Computed values

Y2ScAlO [P4/mmm], (110) surface; r2SCAN meta-GGA; surface energy per unit area 1.35 J/m^2
KNbB2O6 [Pmn21]; HSE06, on the structure from PBE0; ε∞ (HSE06) 2.93
Cd6InSb4I3 [R3]; r2SCAN meta-GGA; magnetic moment 0.00 μ_B/atom
Co3BeSi4 [R3m]; r2SCAN meta-GGA; volume per atom 11.5 Å^3/atom
CaMg5Ta2O2N6 [Pc], non-spin-polarized; r2SCAN meta-GGA; volume per atom 10.6 Å^3/atom
SiP [P63/mmc]; r²SCAN+rVV10; B0 42 GPa
delafossite CuGaO2, temperature: 300; r2SCAN meta-GGA; κL along the highest-κ direction at 300 K (r2SCAN, BTE) 41.89 W/(m·K); isotopically pure average lattice thermal conductivity at 300 K (r2SCAN, BTE) 30.10 W/(m·K); four-phonon contribution to the total scattering rate of heat-carrying phonons at 300 K (BTE, r2SCAN) 14.8 %; phonon mean free path at 50% cumulative lattice thermal conductivity at 300 K (BTE, r2SCAN) 120.1 nm; lattice thermal conductivity κa at 300 K from r2SCAN BTE calculations 23.39 W/(m·K); lattice thermal cond. κ_latt ∥ b (T = 300 K, r2SCAN, Boltzmann eq.) 23.39 W/(m·K)
Bi4SeS2 [R-3m]; r²SCAN+rVV10; magnetic moment 0.00 μ_B/atom
Zn2Al3SiAsTe7 [Pm]; HSE06 hybrid DFT; formation enthalpy -0.47 eV/atom
Ho8Bi3O8Te [P4/mmm]; r²SCAN, from the optical spectrum; Drude plasma frequency 4.24 eV
Bi2Ir2O7 [Fd-3m]; r²SCAN, with independent particles; extinction coefficient κ of the film at a wavelength of 248 nm 1.41; film RI at 248 nm 2.77
GaGe [P-3m1]; r²SCAN, from the Fermi surface; ⟨ωp⟩ 3.22 eV